Computed values

Q: What does Boltzmann equation in r2SCAN give for lithium orthogermanate [No. 63]?
A: The coherence fraction κ_C/(κ_P + κ_C) at room temperature from r2SCAN BTE calculations is 6.00 %, the highest-to-lowest directional ratio of lattice thermal conductivity κ_l at room temperature obtained by solving the BTE with r2SCAN force constants is 1.39, the r2SCAN BTE phonon thermal conductivity κ_ph in the direction of poorest heat conduction at room temperature is 8.90 W m⁻¹ K⁻¹, the r2SCAN BTE mode-averaged phonon linewidth normalized by frequency at room temperature is 2.00 % and the κ_l,avg at room temperature (r²SCAN) is 10.39 W m⁻¹ K⁻¹.

Task: estimate the Meep, on PBEsol result for rhodarsenide (Rh2As) (gap: HSE06, wavelength: 193, period: 100, width: 30, height: 150).
Answer: WGP extinction ratio at 193 nm 26.5 dB and transmission of the wire grid at 193 nm 29 %